Simulation summary

We ran hybrid DFT (HSE06) on the (102) surface of Mg2CdZnS4 in I-42m (terminated by Mg2CdZnS4 over Mg2CdZnS4, from the bulk band edges) and found that its conduction band minimum below the vacuum level is 3.53 eV.

We ran r2SCAN with HSE06 band edges on N vacancy in ScAl7N8 in Cm (site 2a at 0.76 0 0.65) (remark: further charges may be stable) and found that its unpaired electron count at charge +3 is 0.00, its unpaired electron count at charge +2 is 1, its unpaired electron count at charge +1 is 0.00, its unpaired electron count at charge 0 is 1, its unpaired electron count at charge -1 is 2 and its unpaired electron count at charge -2 is 1.

We ran r2SCAN+rVV10 on a self-trapped hole in LiMg2InSe4 in Pmn21 and found that its polaron binding energy is 0.08 eV, its E_t − E_v is 0.78 eV and its strain energy of the distorted lattice is 0.70 eV.

We ran DFT (r2SCAN) on the (100) surface of BaAg2In5 in Immm (terminated by BaAg2In5 over BaAg2In5) and found that its shift of the outer Ba atoms toward the vacuum, relative to the slab midplane is -0.03 Å and its shift of the outer Ag atoms toward the vacuum, relative to the slab midplane is -0.09 Å.